{"formula": "4H-silicon carbide", "case": "Mg(Si)-Ti(Si) associate, 4H polytype, charge 0, spin 1, on the quasi-cubic site of Si and the quasi-cubic site of Si, about C1 symmetry, nucleus: Si with 4 C at 1.86 to 1.88 Å, 1.86 Å from the atom with the most spin", "xc": "DD-PBE0 on HSE06 geometries", "remark": "the ground state is unsure", "spin density integrated over the atom's Voronoi cell [electrons]": 0.004}
{"formula": "zinc-blende SiGe", "sg": "F-43m", "case": "interstitial vanadium (V, which isn't a vacancy), an ordered alloy, charge 0, spin 1/2, about C3v symmetry, nucleus: Si with 4 Ge at 2.38 to 2.42 Å and 1 V at 2.53 Å, 2.53 Å from the atom with the most spin", "xc": "DD-PBE0 on HSE06 geometries", "remark": "the ground state is unsure", "spin density integrated over the atom's Voronoi cell [electrons]": 0.015}
{"formula": "monoclinic hafnia", "sg": "P21/c", "case": "Ca(Hf)-Ta(Hf) associate, charge -2, spin 1/2, about C1 symmetry, nucleus: Hf with 7 O at 2.05 to 2.24 Å, 3.41 Å from the atom with the most spin", "xc": "PBEsol on HSE06 geometries", "spin density integrated over the atom's Voronoi cell [electrons]": 0.012}
{"formula": "silicon-I", "case": "In(Si)-Ni(i) associate, charge 0, spin 1/2, about Cs symmetry, nucleus: Si with 3 Si at 2.33 to 2.35 Å, 1 Ni at 2.35 Å and 1 In at 2.68 Å, 2.35 Å from the atom with the most spin, mean of 2 alike", "xc": "DD-PBE0 on HSE06 geometries", "spin density integrated over the atom's Voronoi cell [electrons]": 0.101}
{"formula": "ordered Hf0.5Zr0.5O2", "sg": "Pc", "case": "F(O)-Ti(Hf) associate, polar orthorhombic phase, Hf and Zr in alternate (001) planes, charge -1, spin 1, on the O site with 2 Hf and 1 Zr at a mean 2.11 Å, about C1 symmetry, nucleus: Hf with 7 O at 2.06 to 2.22 Å, 3.38 Å from the atom with the most spin", "xc": "PBEsol on HSE06 geometries", "spin density integrated over the atom's Voronoi cell [electrons]": 0.018}
{"formula": "β-Si3N4", "sg": "P63/m", "case": "Hf on Si's site next to Hf on Si's site, charge -1, spin 1/2, about C1 symmetry, nucleus: Si with 4 N at 1.67 to 1.76 Å, 2.99 Å from the atom with the most spin", "xc": "PBEsol on HSE06 geometries", "spin density integrated over the atom's Voronoi cell [electrons]": 0.009}
{"formula": "C-type yttria", "case": "Ti(Y), charge +2, spin 1/2, on the Y site with 6 O at a mean 2.28 Å, about C1 symmetry, nucleus: Ti with 5 O at 1.85 to 2.13 Å, part of the defect, 2.93 Å from the atom with the most spin", "xc": "r2SCAN on HSE06 geometries", "spin density integrated over the atom's Voronoi cell [electrons]": -0.016}
{"formula": "hexagonal lanthana", "case": "N(O)-N(O) associate, charge +1, spin 1/2, on the O site with 6 La at a mean 2.73 Å and the O site with 4 La at a mean 2.39 Å, about Cs symmetry, nucleus: La with 6 O at 2.35 to 2.78 Å and 1 N at 2.65 Å, 2.65 Å from the atom with the most spin", "xc": "r2SCAN on HSE06 geometries", "remark": "this charge is never the stable one", "spin density integrated over the atom's Voronoi cell [electrons]": 0.022}
{"formula": "antiferrodistortive STO", "case": "Tc(Ti), charge -1, spin 1, about C2h symmetry, nucleus: Ti with 6 O at 1.87 to 2.00 Å, 3.88 Å from the atom with the most spin, mean of 2 alike", "xc": "PBEsol on HSE06 geometries", "remark": "some of the distortion may be the host's own", "spin density integrated over the atom's Voronoi cell [electrons]": -0.002}
{"formula": "alpha-quartz SiO2", "sg": "P3221", "case": "Mg on Si's site next to interstitial Li, charge +1, spin 1, about C2 symmetry, nucleus: Si with 4 O at 1.60 to 1.63 Å, 3.69 Å from the atom with the most spin, mean of 2 alike", "xc": "PBEsol on HSE06 geometries", "remark": "the ground state is unsure", "spin density integrated over the atom's Voronoi cell [electrons]": 0.000}